{"compound": "β-Ga2O3", "system": "Nb incorporated on the Ga sublattice, charge +2, on the Ga site with 6 O at 1.94 to 2.07 Å, atom: Ga with 6 O at 1.91 to 2.16 Å, 3.1 Å from the defect", "method": "DFT-r2SCAN", "QTAIM atomic charge of Ga in the ground state [e]": 2.00, "change in Ga Bader charge relative to the perfect crystal [e]": 0.00}
{"compound": "bare GaN (10-10) substrate", "system": "surface Ga atom (bonded to 3 N, and to Cl of the adsorbate; 0.1 Å above the adsorbate-free surface's top heavy atom) beside reacted BCl3 (split into BCl2 (on N) and Cl (on Ga)), coverage = 1.01/nm2", "method": "r²SCAN on r²SCAN+rVV10 geometries", "remark": "other products may be lower", "Q_Bader of Ga (ground state) [e]": 1.62, "final-state Bader charge of Ga, including the core-hole charge [e]": 1.93}
{"compound": "InGaZnO4", "space_group": "P2/m, #10", "system": "F interstitial defect, host with row-type Ga–Zn order, defect in charge state q = -1", "method": "DFT-r2SCAN", "Bader charge on a single Ga atom at 2.0 Å from the defect centre [e]": 1.98, "mean Bader charge per atom for 2 Zn atoms lying 2.0 Å from the defect center [e]": 1.38, "mean Bader charge per atom for 6 O atoms lying 2.4 Å from the defect center [e]": -1.28, "mean Bader charge per atom for 3 In atoms lying 3.0 Å from the defect center [e]": 1.94, "mean Bader charge per atom for 2 O atoms lying 3.4 Å from the defect center [e]": -1.31, "Bader charge on a single O atom at 3.6 Å from the defect centre [e]": -1.31}